First-principles data

NH₃(ads) on NH-precovered Rh(211) with a NH areal density of 9.4 × 10^14 cm⁻², 1.07 nm² cell / rev-vdW-DF2 / max. N-H bond length (adsorbate) 1.04 angstrom